Calculated properties

| Formula | Space group | Functional | r2SCAN spin Hall conductivity with spin polarization parallel to the spin current [ħ/e S/cm] | r2SCAN SHC [ħ/e S/cm] |
|---|---|---|---|---|
| orthorhombic ReVTa | Imma | r2SCAN, intrinsic part, bands filled at 300 K | 102 | -724 |
| tetragonal W<sub>2</sub>TaHfC | P4/mmm | r2SCAN, intrinsic part, bands filled at 300 K | 450 | -889 |
| hexagonal BiHf<sub>2</sub>N | P6<sub>3</sub>/mmc | r2SCAN, intrinsic part, bands filled at 300 K | 447 | -208 |
| cubic perovskite TaSrO<sub>3</sub> | - | r2SCAN, intrinsic part, bands filled at 300 K | 0 | -40 |